Compound & Symmetry & System & Functional & 50% thermal conductivity accumulation frequency at 100 nm grain size [cm⁻¹] & 90% thermal conductivity accumulation frequency at 100 nm grain size [cm⁻¹] \\
\hline
orthorhombic Al2GeO5 & Cmcm, no. 63 & evaluated at temperature T = 600 K & r2SCAN meta-GGA & 128 & 527 \\